oxidative attack of aqueous H2O2, together with NH3, on the Ge–Si bond of the SiGe model cluster GeH(SiH3)2-SiH3, 1 mol dm⁻³ preassociated etchant, 3 further water molecules treated explicitly, oxidation in more than one elementary step
functional: r²SCAN-D4/SMD//B3LYP-D4
remark: this method missed its lab check; ωB97M-V's barriers for Ge and SiGe are far above those from measured etch rates
Gibbs energy barrier at 25 °C (largest rise from the reactants or any minimum reached first): 56.4 kJ/mol
log10 of the Eyring rate per bond in s⁻¹ (25 °C, 1 mol/L of preassociated etchant): 2.9

H3PO4-mediated Sn–O bond scission in aqueous Sn(OH)3-OSn(OH)2CH3 (a molecular model of a tin-oxo photoresist), with 3 more explicit water molecules and 1 mol dm⁻³ etchant, entering group attaches to the metal first, not the most favourable route found
functional: ωB97M-V/SMD//B3LYP-D4
remark: this method missed its lab check; rough, as a constrained structure stands in for a saddle; the metal has fewer neighbors than in many solids, so may react far more easily than its film; the metal may hold too few waters; ωB97M-V's barriers on metals are below measured ones; forms with a further bridge, which can be much lower, were left out
Gibbs energy barrier at 25 °C (largest rise from the reactants or any minimum reached first): 44.1 kJ/mol

Si–Si bond-breaking reaction of OH⁻ with SiH3-SiH3, a cluster model for silicon, in water, 1 M etchant, 2 more waters treated explicitly, associative channel
functional: PBE0-D3(BJ)/SMD//B3LYP-D4
remark: this method missed its lab check
Gibbs energy barrier at 25 °C (largest rise from the reactants or any minimum reached first): 40.5 kJ/mol
log10 of the Eyring rate per bond in s⁻¹ (25 °C, 1 mol/L of etchant): 5.7

the aqueous oxidation of the Si-H bond of SiH3-H by H2O2 with NH3, 3 further explicit waters, etchant at 1 mol/L, its parts already together, multistep oxidation
functional: LC-ωPBE-D3(BJ)/SMD//B3LYP-D4
remark: this method missed its lab check
Gibbs energy barrier at 25 °C (largest rise from the reactants or any minimum reached first): 130.5 kJ/mol
log10 of the Eyring rate per bond in s⁻¹ (25 °C, 1 mol/L of preassociated etchant): -10.1

breaking of the Ge–O bond of cluster Ge(GeH3)(OH)2–OGeH3 (model of the native oxide on germanium) by H3PO4 in water, 1 M etchant, 3 more waters treated explicitly, associative channel
functional: LC-ωPBE-D3(BJ)/SMD//B3LYP-D4
remark: this method missed its lab check
Gibbs energy barrier at 25 °C (largest rise from the reactants or any minimum reached first): 46.7 kJ/mol
log10 of the Eyring rate per bond in s⁻¹ (25 °C, 1 mol/L of etchant): 4.6

reaction in which HF cleaves the Ta–N bond of TaO(OH)2-NHTaO(OH)2, a model fragment of an oxidised tantalum nitride surface, in an aqueous medium, 1 M etchant, 3 more waters treated explicitly, bond from the metal to the incoming group forms first
functional: r²SCAN-D4/SMD//B3LYP-D4
remark: this method missed its lab check; the metal has fewer neighbors than in many solids, so may react far more easily than its film; the metal may hold too few waters; ωB97M-V's barriers on metals are below measured ones; forms with a further bridge, which can be much lower, were left out
Gibbs energy barrier at 25 °C (largest rise from the reactants or any minimum reached first): 47.2 kJ/mol
log10 of the Eyring rate per bond in s⁻¹ (25 °C, 1 mol/L of etchant): 4.5

aqueous cleavage of the Si-O bond of Si(OH)3-OAs(OH)2 (a cluster model of arsenic-doped oxide) by H3PO4 with H3O⁺, 3 extra explicit H2O, [preassociated etchant] = 1 M, associative alternative to the lowest-energy path found
functional: ωB97M-V/C-PCM//B3LYP-D4
remark: this method missed its lab check; a structure keeps a stray imaginary mode
Gibbs energy barrier at 25 °C (largest rise from the reactants or any minimum reached first): 76.7 kJ/mol

Si–N bond cleavage in SiF3-NHSi(CH3)3 (a cluster model of SiCN) by HF2⁻ in aqueous solution, microsolvated by 3 extra waters, 1 mol/L etchant, associative route, not the most favorable path found
functional: ωB97M-V/SMD//B3LYP-D4
remark: this method missed its lab check; rough, as a constrained structure stands in for a saddle; ωB97M-V's Si-N barriers are far below those from measured etch rates
Gibbs energy barrier at 25 °C (largest rise from the reactants or any minimum reached first): 35.7 kJ/mol